Computed values

Q: What does PBEsol+U+V give for CaMn3Tc4O12 (Im-3) (element: Tc)?
A: The mean Hubbard parameter U from linear-response calculations is 4.89 eV, the average intersite interaction V with the ligands from linear-response theory is 1.25 eV and the d-projected weight at the valence-band maximum (VBM) within PBEsol+U+V is 36 %.

Q: What does r²SCAN give for Zr3MoN5 (C2/m)?
A: The mass density is 6.92 g/cc, the energy above the convex hull of competing phases is 69 meV atom⁻¹, the energy of cohesion is 6.65 eV/atom and the density of states at the Fermi level is 0.12 per eV per atom.

Q: What does r2SCAN+rVV10 give for Ba2MoN2 (P-1)?
A: The calculated VBM–CBM gap is 0.00 eV.

Task: estimate the r2SCAN+rVV10 result for Hg3Cd2Te5 (P3_221).
Answer: mass density 7.89 g/cc, energy above the convex hull of competing phases 35 meV atom⁻¹ and energy of cohesion 2.01 eV/atom